[DFT (PBE)] rutile SnO2 in P42/mnm, F substituting for O, under +3% of biaxial strain in the (001) plane, 6.25% F: length of lattice vector a = 4.965 Å, c-axis length = 3.242 Å, avg. dopant–NN distance (3 neighbors) = 2.273 Å, change in cell volume per atom = 1.683 %
[DFT (PBEsol)] D03 Mg3La: length of lattice vector a = 7.426 Å; vs experiment: a = 7.478 Å (D0_3)